Calculated properties

## initially clean Ru(0001) after adsorption of 15.9 F atoms per nm², removal of one surface atom as RuF4(g), surface area of 0.76 nm² per cell
rev-vdW-DF2//r2SCAN+rVV10 results
remark: not checked against measurements; an upper bound
energy cost of removal at the easiest site found, with any ligands abstracted from the surface: 2.34 eV

## originally adsorbate-free amorphous InGaZnO₄ following oxygen-to-bromine exchange (1.7 O removed per nm², 2 Br added per O removed), removal of one surface atom as GaBr3(g), surface area of 1.16 nm² per cell
rev-vdW-DF2//r2SCAN+rVV10 results
remark: not checked against measurements; an upper bound; one patch of a glass that a learned potential made
energy cost of removal at the easiest site found, with any ligands abstracted from the surface: 4.67 eV

## Si(111):Cl, one Cl on each top Si atom, after substituting F for 0.9 Cl per nm², removal of one surface atom as SiF(g), surface area of 1.15 nm² per cell
r2SCAN+rVV10 results
remark: not checked against measurements; an upper bound
energy cost of removal at the easiest site found, with any ligands abstracted from the surface: 6.23 eV

## surface obtained by adsorbing 4.6 HF per nm² on the bare (111) face of bixbyite-structured Y₂O₃, removal of one surface atom as YF3(g), surface area of 1.94 nm² per cell
rev-vdW-DF2//r2SCAN+rVV10 results
remark: not checked against measurements; a rebuilt layer, which a real surface needn't reach; an upper bound
energy cost of removal at the easiest site found, with any ligands abstracted from the surface: 6.52 eV

## initially bare GaAs(110), after adsorbing 13.3 Cl per nm², removal of one surface atom as GaCl3(g), 1.35 nm² cell
r2SCAN+rVV10 results
remark: not checked against measurements; a rebuilt layer, which a real surface needn't reach; an upper bound
energy cost of removal at the easiest site found, with any ligands abstracted from the surface: 1.10 eV

## initially clean Cu(111) after adsorption of 1.5 O atoms per nm², removal of one surface atom as Cu(g), surface area of 0.66 nm² per cell
rev-vdW-DF2//r2SCAN+rVV10 results
remark: not checked against measurements; an upper bound
energy cost of removal at the easiest site found, with any ligands abstracted from the surface: 4.65 eV

## α-Al₂O₃ (0001), hydroxylated to 15.3 bridging OH per nm², with 5.8 HCl adsorbed per nm², removal of one surface atom as H2O(g), surface area of 1.37 nm² per cell
RPBE//r2SCAN+rVV10 results
remark: not checked against measurements; an upper bound
energy cost of removal at the easiest site found, with any ligands abstracted from the surface: 0.92 eV

## fluorinated wurtzite ZnO(0001) (5.6 bridging F/nm²) after substitution of 0.9 O/nm² by 2 F each, removal of one surface atom as ZnF2(g), surface area of 1.08 nm² per cell
r2SCAN+rVV10 results
remark: not checked against measurements; a rebuilt layer, which a real surface needn't reach; an upper bound; the polar slab has an unscreened field
energy cost of removal at the easiest site found, with any ligands abstracted from the surface: 4.40 eV

## fluorinated bixbyite In2O3(111), with 3.4 bridging F per nm², after replacing 2.3 O per nm² by 2 F each, removal of one surface atom as InF3(g), 1.78 nm² cell
r2SCAN+rVV10 results
remark: not checked against measurements; a rebuilt layer, which a real surface needn't reach; an upper bound
energy cost of removal at the easiest site found, with any ligands abstracted from the surface: 5.81 eV

## initially bare Mo(110), after adsorbing 10.7 Br per nm², removal of one surface atom as MoBr5(g), 0.84 nm² cell
rev-vdW-DF2//r2SCAN+rVV10 results
remark: not checked against measurements; an upper bound
energy cost of removal at the easiest site found, with any ligands abstracted from the surface: 4.91 eV

## initially bare NiO(100) with 2.9 O per nm² removed and 2 Cl put in place of each, removal of one surface atom as NiCl2(g), surface area of 1.38 nm² per cell
HSE06//r2SCAN+rVV10 results
remark: not checked against measurements; a rebuilt layer, which a real surface needn't reach; an upper bound
energy cost of removal at the easiest site found, with any ligands abstracted from the surface: 1.55 eV

## β-Si₃N₄(0001) carrying NH₂ at 6.0 per nm² and NH at 6.0 per nm², with 4.0 NH₂ per nm² converted to F, removal of one surface atom as SiF4(g), surface area of 1.50 nm² per cell
RPBE//r2SCAN+rVV10 results
remark: not checked against measurements; an upper bound
energy cost of removal at the easiest site found, with any ligands abstracted from the surface: 10.17 eV

## initially bare Al(100), after adsorbing 9.4 Cl per nm², removal of one surface atom as AlCl3(g), 1.27 nm² cell
r2SCAN+rVV10 results
remark: not checked against measurements; a rebuilt layer, which a real surface needn't reach; an upper bound
energy cost of removal at the easiest site found, with any ligands abstracted from the surface: 1.19 eV

## initially bare Ge(100), with buckled dimers (p(2×2)), after adsorbing 1.6 Cl per nm², removal of one surface atom as GeCl(g), 1.28 nm² cell
r2SCAN+rVV10 results
remark: not checked against measurements; an upper bound
energy cost of removal at the easiest site found, with any ligands abstracted from the surface: 4.48 eV

## AlN(10-10), with one NH2 on each top Al and one H on each top N, after adsorbing 6.5 HCl per nm², removal of one surface atom as NH3(g), 0.93 nm² cell
HSE06//r2SCAN+rVV10 results
remark: not checked against measurements; an upper bound
energy cost of removal at the easiest site found, with any ligands abstracted from the surface: 0.57 eV

## HfO₂ (amorphous, initially bare) after HF adsorption to a surface coverage of 10.0 per square nanometer, removal of one surface atom as H2O(g), surface area of 1.20 nm² per cell
RPBE//r2SCAN+rVV10 results
remark: not checked against measurements; a rebuilt layer, which a real surface needn't reach; an upper bound; one patch of a glass that a learned potential made
energy cost of removal at the easiest site found, with any ligands abstracted from the surface: 0.63 eV

## hydroxylated β-Ga2O3(010), with 5.8 terminal OH and 5.8 bridging OH per nm², after adsorbing 1.5 HCl per nm², removal of one surface atom as H2O(g), 1.37 nm² cell
HSE06//r2SCAN+rVV10 results
remark: not checked against measurements; an upper bound
energy cost of removal at the easiest site found, with any ligands abstracted from the surface: 0.70 eV

## initially bare Ni(100), after adsorbing 1.0 H per nm², removal of one surface atom as Ni(g), 0.96 nm² cell
r2SCAN+rVV10 results
remark: not checked against measurements; an upper bound
energy cost of removal at the easiest site found, with any ligands abstracted from the surface: 5.40 eV

## H adsorbed on clean InP(110), coverage 8.2 nm⁻², removal of one surface atom as InH(g), surface area of 1.47 nm² per cell
rev-vdW-DF2//r2SCAN+rVV10 results
remark: not checked against measurements; an upper bound
energy cost of removal at the easiest site found, with any ligands abstracted from the surface: 3.55 eV

## initially bare TiN(100) with 8.4 N per nm² removed and 2 O put in place of each, removal of one surface atom as TiO2(g), surface area of 0.71 nm² per cell
r2SCAN+rVV10 results
remark: not checked against measurements; a rebuilt layer, which a real surface needn't reach; an upper bound
energy cost of removal at the easiest site found, with any ligands abstracted from the surface: 10.17 eV

## α-quartz SiO₂(0001) slab with 7.0 HBr adsorbed per nm² of its initially bare, Si–O–Si-bridged face, removal of one surface atom as H2O(g), surface area of 1.44 nm² per cell
HSE06//r2SCAN+rVV10 results
remark: not checked against measurements; a rebuilt layer, which a real surface needn't reach; an upper bound
energy cost of removal at the easiest site found, with any ligands abstracted from the surface: 0.48 eV

## rutile-type TiO₂(110) slab with 2.6 HCl per nm² adsorbed on its originally bare surface, removal of one surface atom as H2O(g), surface area of 1.15 nm² per cell
r2SCAN+rVV10 results
remark: not checked against measurements; an upper bound; sensitive to the slab's thickness
energy cost of removal at the easiest site found, with any ligands abstracted from the surface: 2.30 eV

## hydroxylated monoclinic ZrO₂(-111) with 4.5×10¹⁴ bridging OH/cm², after adsorbing 6.0×10¹⁴ HF/cm², removal of one surface atom as ZrF4(g), surface area of 1.33 nm² per cell
HSE06//r2SCAN+rVV10 results
remark: not checked against measurements; a rebuilt layer, which a real surface needn't reach; an upper bound
energy cost of removal at the easiest site found, with any ligands abstracted from the surface: 4.44 eV

## clean (111)-oriented CoSi₂ surface terminating in a silicon–cobalt–silicon triple layer, removal of one surface atom as Co(g), surface area of 1.10 nm² per cell
r2SCAN+rVV10 results
remark: not checked against measurements; an upper bound
energy cost of removal at the easiest site found, with any ligands abstracted from the surface: 6.18 eV

## initially clean Ag(100) after adsorption of 12.0 Cl atoms per nm², removal of one surface atom as AgCl(g), surface area of 1.33 nm² per cell
RPBE//r2SCAN+rVV10 results
remark: not checked against measurements; a rebuilt layer, which a real surface needn't reach; an upper bound
energy cost of removal at the easiest site found, with any ligands abstracted from the surface: 0.88 eV

## GaN(0001) surface precovered with 3/4 ML OH and 1/4 ML H₂O atop Ga, with 5.7 HF per nm² then adsorbed, removal of one surface atom as GaF3(g), surface area of 1.05 nm² per cell
rev-vdW-DF2//r2SCAN+rVV10 results
remark: not checked against measurements; a rebuilt layer, which a real surface needn't reach; an upper bound; the polar slab has an unscreened field; the starting surface has a lower form
energy cost of removal at the easiest site found, with any ligands abstracted from the surface: 3.33 eV

## Si0.5Ge0.5(100)-(2×1), with one H on each dimer atom, after adsorbing 4.9 HF per nm², removal of one surface atom as GeF4(g), 1.23 nm² cell
HSE06//r2SCAN+rVV10 results
remark: not checked against measurements; a rebuilt layer, which a real surface needn't reach; an upper bound; one random arrangement of the alloy
energy cost of removal at the easiest site found, with any ligands abstracted from the surface: 4.55 eV

## 4H-SiC(0001), with one H on each top Si atom, after adsorbing 2.0 HF per nm², removal of one surface atom as SiF(g), surface area of 0.98 nm² per cell
rev-vdW-DF2//r2SCAN+rVV10 results
remark: not checked against measurements; a rebuilt layer, which a real surface needn't reach; an upper bound; on the hexagonally stacked one of this polytype's two terraces
energy cost of removal at the easiest site found, with any ligands abstracted from the surface: 8.23 eV